DFT results

Crystal & Symmetry & Method & DOS at E_F with SOC [per eV per atom] \\
\hline
NiInZrTe3 & P21/m & r²SCAN+rVV10 & 0.41 \\
La2Ni2Au & Cmmm & r²SCAN & 0.77 \\